Ba on Hf's site next to interstitial Cu in monoclinic HfO2 (P21/c) (charge 0, spin 1/2, about C1 symmetry, nucleus: Ba with 7 O at 2.35 to 2.62 Å, part of the defect, 3.13 Å from the atom with the most spin) was studied in r2SCAN on HSE06 geometries, where its Voronoi spin population of the atom equals -0.001 electrons.
An Al-on-Si substitution adjacent to an Al-on-Si substitution in 4H-silicon carbide (4H polytype, charge 0, spin 1, on the quasi-cubic site of Si and the quasi-cubic site of Si, about Cs symmetry, nucleus: Si with 4 C at 1.86 to 1.89 Å, 3.57 Å from the atom with the most spin, mean of 2 alike) was studied in r2SCAN on HSE06 geometries (remark: the ground state is unsure; probably depends on the cell's size), where its Voronoi spin population of the atom equals 0.001 electrons.